Simulation summary

Within DFT-HSE06, a substitutional zinc atom paired with a substitutional zinc atom in Si (charge +1, spin 1/2, about C2h symmetry, nucleus: Si with 4 Si at 2.35 to 2.36 Å, 5.9 Å from the atom with the most spin, mean of 4 alike) (remark: probably depends on the cell's size; sensitive to the k-mesh; rough, as it's sensitive to the k-mesh; the isotropic part lacks core polarization) is found to have an isotropic ²⁹Si hyperfine coupling a of -1.09 MHz and an axial ²⁹Si hyperfine coupling b (A∥ = a + 2b) of -1.27 MHz.
Gold on the silicon site in beta-Si3N4 (space group P63/m) (charge +1, spin 1, about C1 symmetry, nucleus: Si with 4 N at 1.70 to 1.76 Å, 1.76 Å from the atom with the most spin) was studied in PBEsol on HSE06 geometries (remark: the isotropic part lacks core polarization), where its isotropic ²⁹Si hyperfine coupling a equals 2.83 MHz and its axial ²⁹Si hyperfine coupling b (A∥ = a + 2b) equals -0.23 MHz.